Simulation summary

bayerite AlH3O3 (space group P21/c, No. 14), (100)-plane biaxial strain: -3%, cell clamped out of plane
functional: PBE+D3(BJ)
hole effective mass (harmonic mean over directions): 1.311 m_e
energy difference ΔE with respect to the unstrained lattice: 10.84 meV/atom
mean in-plane normal stress in the tension-positive convention: -7.790 GPa

InScN2 (space group P3m1), +1% biaxial strain in the (0001) plane
functional: PBE
remark: doubtful
hole effective mass (harmonic mean over directions): 1.372 m_e

AlBiFe2O6 (aluminum bismuth iron oxide) (space group R3, No. 146)
functional: r2SCAN
hole effective mass (harmonic mean over directions): 1.410 m_e
maximum site-projected spin moment: 3.959 μB

demicheleite-(Cl) (bismuth sulfochloride), at a pressure of 1.5 GPa
functional: LDA
hole effective mass (harmonic mean over directions): 0.653 m_e

α-quartz silica, biaxial ε_∥ = -1%, (0001) plane
functional: PBE
remark: doubtful
hole effective mass (harmonic mean over directions): 3.427 m_e

Ba3HfTi2O9 (barium hafnium titanium oxide) (space group Cmm2, No. 35)
functional: PBEsol
remark: doubtful
hole effective mass (harmonic mean over directions): 1.207 m_e

MgZn2Se3 (space group Pmm2)
functional: PBE
hole effective mass (harmonic mean over directions): 0.311 m_e
modulus of rigidity (Hill average): 22.33 GPa
E_VRH: 58.61 GPa

BaSrZr2O6 (barium strontium zirconium oxide) (space group Amm2, No. 38)
functional: PBE
remark: doubtful
hole effective mass (harmonic mean over directions): 1.303 m_e

NiAs-type barium oxide (space group P63/mmc, No. 194), -2.4% axial strain in the [1-100] direction
functional: PBEsol
remark: doubtful
hole effective mass (harmonic mean over directions): 0.910 m_e

CdSO4 (cadmium sulphate) (space group I-4, No. 82)
functional: PBE
remark: doubtful
hole effective mass (harmonic mean over directions): 4.351 m_e

Cu2ScAlO4 (copper scandium aluminum oxide) (space group C2/m, No. 12), +0.5% axial strain in the [010] direction
functional: PBE
remark: doubtful
hole effective mass (harmonic mean over directions): 1.227 m_e

W2MoO9 (space group P-3m1), +0.8% uniaxial strain along [0001]
functional: PBEsol
remark: doubtful: the gap is so narrow that the bands may be inverted
hole effective mass (harmonic mean over directions): 1.685 m_e

Ge3S2Se2Sn (space group Pm, No. 6)
functional: rev-vdW-DF2
hole effective mass (harmonic mean over directions): 0.405 m_e

PbSi5C4Ge2 (space group R3)
functional: LDA
remark: doubtful: the gap is so narrow that the bands may be inverted
hole effective mass (harmonic mean over directions): 0.419 m_e

Ge2O6SnZr (space group R3m, No. 160), biaxial ε_∥ = +2%, (10-10) plane
functional: PBEsol
remark: doubtful
hole effective mass (harmonic mean over directions): 2.027 m_e

Na2PtO3 (sodium platinum oxide) (space group Fddd, No. 70), biaxial ε_∥ = -3%, (001) plane
functional: PBE
hole effective mass (harmonic mean over directions): 1.950 m_e
energy difference ΔE with respect to the unstrained lattice: 13.98 meV/atom
mean in-plane normal stress in the tension-positive convention: -6.468 GPa

M'-YTaO4 (space group P2/c), -3% biaxial strain in the (100) plane
functional: LDA
hole effective mass (harmonic mean over directions): 1.732 m_e
energy difference ΔE with respect to the unstrained lattice: 20.77 meV/atom
mean in-plane normal stress in the tension-positive convention: -9.721 GPa

La2PbZrO6 (lanthanum lead zirconium oxide) (space group R-3, No. 148)
functional: PBEsol
hole effective mass (harmonic mean over directions): 0.872 m_e
modulus of rigidity (Hill average): 44.68 GPa
E_VRH: 115.9 GPa
elastic modulus C11: 205.8 GPa
elastic modulus C12: 108.6 GPa

CdGaO8Sc3Zn (space group R3m, No. 160)
functional: r2SCAN
remark: doubtful
hole effective mass (harmonic mean over directions): 1.571 m_e

HfPtS4 (space group P2/m)
functional: PBE+D3(BJ)
hole effective mass (harmonic mean over directions): 0.562 m_e

In4GaAlP6 (indium gallium aluminum phosphide) (space group P3m1, No. 156)
functional: PBEsol
hole effective mass (harmonic mean over directions): 0.211 m_e

MgCdGa4O8 (magnesium cadmium gallium oxide) (space group F-43m, No. 216), +2% axial strain in the [110] direction
functional: AM05
remark: doubtful
hole effective mass (harmonic mean over directions): 0.989 m_e

AsH8Na2O10P (space group Pm, No. 6)
functional: LAK
remark: doubtful
hole effective mass (harmonic mean over directions): 7.781 m_e

CuC5N3H4S (space group P21)
functional: r²SCAN+D3(BJ)
hole effective mass (harmonic mean over directions): 1.619 m_e